Cd2Cr3RhTe8 (C2/c, no. 15) was studied in r2SCAN meta-GGA, where its atomic volume equals 27.9 Å³/atom. LN-type zinc metatitanate was studied in r2SCAN meta-GGA, where its atomic volume equals 10.3 Å³/atom.